Simulation summary

## the aqueous cleavage of the Si-N bond of Si(CH3)(NH2)2-NHSiH3 (a cluster model of SiCN) by H3PO4 with H3O⁺, 3 further explicit waters, etchant at 1 mol/L, its parts already together, associative path
LC-ωPBE-D3(BJ)/SMD//B3LYP-D4 results
remark: this method missed its lab check
G(product complex) − G(separated reactants) at 25 °C: -89.2 kJ/mol

## aqueous cleavage of the Si-N bond of Si(OSi(OH)3)(OH)2-NHSiH3 (a cluster model of nitride with silica on it) by F⁻ with NH4⁺, 3 more waters included explicitly, 1 mol dm⁻³ etchant with its components already associated, proceeds associatively
ωB97M-V/SMD//B3LYP-D4 results
remark: this method missed its lab check
G(product complex) − G(separated reactants) at 25 °C: -11.2 kJ/mol

## HF attack on an In(OH)2(H2O)-PH2 cluster representing InP with In–P bond rupture in aqueous medium, 1 extra explicit water, etchant concentration 1 mol dm⁻³, route on which the metal binds the new group first
ωB97M-V/C-PCM//B3LYP-D4 results
remark: this method missed its lab check; includes the metal's uptake of water; the metal may hold too few waters
G(product complex) − G(separated reactants) at 25 °C: 3.6 kJ/mol

## the aqueous cleavage of the Si-Si bond of SiH2(NH2)-SiH3 (a cluster model of silicon-rich nitride) by OH⁻, 3 further explicit waters, etchant at 1 mol/L, associative path
r²SCAN-D4/SMD//B3LYP-D4 results
remark: this method missed its lab check
G(product complex) − G(separated reactants) at 25 °C: -92.8 kJ/mol

## the aqueous cleavage of the Si-N bond of Si(NH2)2(OH)-NHSiH3 (a cluster model of silicon nitride) by H3PO4, 1 further explicit water, etchant at 1 mol/L, associative path
ωB97M-V/C-PCM//B3LYP-D4 results
remark: this method missed its lab check
G(product complex) − G(separated reactants) at 25 °C: -39.6 kJ/mol